Calculated properties

CaThSi3 in Cmmm, (010) surface
functional: r²SCAN+rVV10
electron work function: 2.74 eV

orthorhombic Sr₂Pd₂Cd (1 1 2) surface in Immm
functional: DFT (r2SCAN)
electron work function: 2.83 eV

AlB2-type ThNi₂ (112̄0) surface, no spin
functional: DFT (PBE)
electron work function: 3.76 eV

cubic CaAuBi (1 0 0) surface in F4̄3m
functional: DFT (PBE)
electron work function: 3.71 eV

tetragonal Th₂GeS (1 1 0) surface in P4/nmm
functional: DFT (PBE)
electron work function: 3.17 eV

orthorhombic LaAu (1 1 2) surface in Cmcm
functional: DFT (r2SCAN)
electron work function: 2.86 eV

tetragonal HfZrSe (0 0 1) surface in P4/nmm
functional: r²SCAN+rVV10
electron work function: 3.93 eV

cubic ZrCu₂Zn (1 1 0) surface in Fm3̄m
functional: DFT (r2SCAN)
electron work function: 3.99 eV